Simulation summary

Calculations on rhombohedral Au<sub>3</sub>AsS<sub>3</sub> (R3m) with HSE06@PBE yield a computed energy gap of 1.35 eV.

Measurements on unstrained Ba2OTe (P4/nmm) find an optical gap of 3.0 eV (approximate value). Calculations on rhombohedral Ba<sub>2</sub>OTe (R-3m) (under biaxial strain of +1.5% in the (11-20) plane) with DFT-r2SCAN yield a computed E<sub>g</sub> (direct) of 1.754 eV.

With DFT-PBE, we obtain for quartz-type gallium phosphate (under biaxial strain of +0.75% in the (0001) plane) (remark: doubtful: the differences between the cells may be largely numerical noise or rounding) a hole effective mass (harmonic mean over directions) of 6.155 m_0.

Calculations on an ultrathin sheet of molybdenum diselenide (MoSe<sub>2</sub>) (biaxially strained in plane by +3%) with Stillinger-Weber (force field) (remark: without LO-TO splitting) yield a highest Γ-point phonon frequency of 404 cm^-1.

Calculations on rhombohedral CrTiCN (R3m) with DFT-PBE yield a net magnetization of 0.49 Bohr magnetons per atom.

With DFT-PBEsol, we obtain for monoclinic ordered Ge<sub>0.75</sub>Si<sub>0.25</sub>O<sub>2</sub> (C2/m) (uniaxially strained by -2.4% along [001]) a hole effective mass (harmonic mean over directions) of 1.403 m_0, an E<sub>strain</sub> of 3.534 meV/atom and a uniaxial tensile stress (negative in compression) of -4.977 GPa.

With DFT-PBE, we obtain for orthorhombic Ti<sub>2</sub>V<sub>2</sub>Si<sub>3</sub>Ge (Pmm2) (uniaxially strained by -3% along [001]) a computed energy gap of 0.00 eV.

Calculations on tetragonal AuGaSe<sub>2</sub> (I-42m) with DFT-PBE yield a ΔE<sub>f</sub> of -0.05 eV atom⁻¹.

With rigid-ion Morse (force field), we obtain for BaSrZr2O6 (Pmm2) (+1.2% uniaxial strain along [001]) (remark: doubtful) a cell volume per atom of 14.7 Å³/atom.

With PBE+D3(BJ), we obtain for RbNaHI (P4mm) (+2% uniaxial strain along [001], other dimensions held) an E<sub>strain</sub> of 0.840 meV/atom and a uniaxial tensile stress (negative in compression) of 0.550 GPa.

Calculations on hexagonal CrWN<sub>2</sub> (P-6m2) with DFT-PBEsol (remark: doubtful) yield a net magnetization of 0.13 Bohr magnetons per atom.

With DFT-r2SCAN, we obtain for BaZrSi2 (Amm2) a computed energy gap of 0.00 eV.

Calculations on rhombohedral Bi<sub>2</sub>FeAlO<sub>6</sub> (R3) with MACE-MPA-0 (machine-learned potential) yield a cell volume per atom of 12.4 Å³/atom.

With DFT-PBEsol, we obtain for Heusler TiRu<sub>2</sub>Al (Fm-3m) a cell volume per atom of 13.7 Å³/atom.

Calculations on rhombohedral zinc germanium arsenide (ZnGeAs<sub>2</sub>) (R3m) with PBE+D3(BJ) yield a density of states within about 0.2 eV of the Fermi energy of 0.161 states/eV per atom, a Fermi velocity averaged over the Fermi surface of 4.725 10⁵ m/s and an energy difference ΔE with respect to the I-42d phase of 60.45 meV/atom.

Calculations on trigonal Cr<sub>2</sub>WTa<sub>3</sub>C<sub>6</sub> (P3) with DFT-PBE yield a cell volume per atom of 11.1 Å³/atom.